Q: What does r2SCAN+rVV10 give for orthorhombic Sr(OH)₂·H₂O [Imm2]?
A: The calculated smallest direct band-gap energy E_g,dir is 4.80 eV.

Q: What does DFT (r2SCAN) give for orthorhombic barium copper scandium sulfide BaCuScS₃ [Cmcm]?
A: The ΔE for S(s) release is 1.66 eV per atom and the mass fraction released as S in the first step is 4.7 %.

Q: What does an optimally tuned hybrid (PBE-based) give for ilmenite-type MgSiO₃?
A: The calculated direct–fundamental bandgap difference (optimally tuned hybrid functional) is 0.10 eV, the optimally tuned short-range exact-exchange fraction is 34.5 % and the quadratic spread of the Wannier function used to tune the functional is 0.83 Å².

Task: estimate the r2SCAN+rVV10 result for rhombohedral barium tungsten oxide Ba₃W₂O₉ [R3̄c].
Answer: net magnetic moment μ 0.00 μB per atom

Q: What does DFT (r2SCAN) give for LaLuF6 [P21/m]?
A: The bulk modulus is 105 GPa.

Q: What does DFT (r2SCAN) give for FePt2Cu [P4/mmm]?
A: The maximum local magnetic moment is 3.50 μ_B, the magnetization is 0.00 T, the magnitude of the spin polarization at the Fermi level is 0.0 % and the FM stabilisation energy against the most favourable competing order is -140 meV per magnetic atom.

Q: What does DFT (r2SCAN) give for monoclinic molybdenum chromium boride MoCrB₈ [P2/m]?
A: The mean atomic volume is 7.9 Å^3/atom.

Task: estimate the DFT (r2SCAN) result for triclinic copper titanium oxide Cu₃TiO₄ [P1̄].
Answer: D_calc 5.31 g/cm^3, energy relative to the most stable decomposition products 27 meV/atom and E_coh 5.07 eV per atom

Q: What does r2SCAN+U give for triclinic sodium titanium oxide NaTi₂O₄ [P1]?
A: The maximum local magnetic moment is 0.63 μ_B, the magnetization is 0.13 T and the FM stabilisation energy against the most favourable competing order is 4 meV per magnetic atom.

Q: What does HSEsol give for rhombohedral Cs₃SbS₃ [R3c]?
A: The mean atomic volume is 38.1 Å^3/atom.

Task: estimate the DFT (r2SCAN) result for tetragonal LuRhIn₅ intermetallic [P4/mmm].
Answer: D_calc 9.05 g/cm^3, energy relative to the most stable decomposition products -15 meV/atom, E_coh 3.58 eV per atom and density of states at the Fermi energy 0.31 per eV per atom

Q: What does hybrid DFT (HSE06) give for orthorhombic actinium tantalum oxide AcTaO₄ [Cmc2₁]?
A: The calculated bandgap is 4.81 eV.

Q: What does DFT (PBEsol) give for orthorhombic CdPoO₃ [Pna2₁]?
A: The mean atomic volume is 14.2 Å^3/atom.

Task: estimate the r2SCAN+rVV10 result for tetragonal lead sulfide PbS [I4₁/amd].
Answer: D_calc 7.68 g/cm^3, energy relative to the most stable decomposition products 21 meV/atom and E_coh 3.74 eV per atom
Experimentally, PbS (Fm-3m) has a cohesive energy of 137 kcal/mol. Experimentally, PbS (phase not stated) has a density of 7500 kg/m³ (cubic).

Task: estimate the DFT (r2SCAN) result for rock-salt NaCl.
Answer: D_calc 2.20 g/cm^3 and E_coh 3.28 eV per atom
In the lab, it shows a density of 2.165 g/cm³ (halite, 298 K) and a cohesive energy of 153 kcal/mol, or 3.32 eV per atom.

Task: estimate the DFT (r2SCAN) result for PbGe2O6 [C2/m].
Answer: calculated bandgap 0.92 eV